At the B3LYP-D4/C-PCM with no outer waters level, [Ca(NO3)(H2O)6]⁺ dissolved in water (distorted dodecahedral, singlet, ligand bound by 2 O; ligand, in any protonation state: nitrate) shows a minimum bond distance r(Ca–O_lig) of 2.497 angstrom, a longest bond length from Ca to the ligand's O of 2.597 Å, a shortest Ca–Ow bond distance of 2.418 angstrom and a max. calcium–water bond length r(Ca–Ow) of 2.466 angstrom.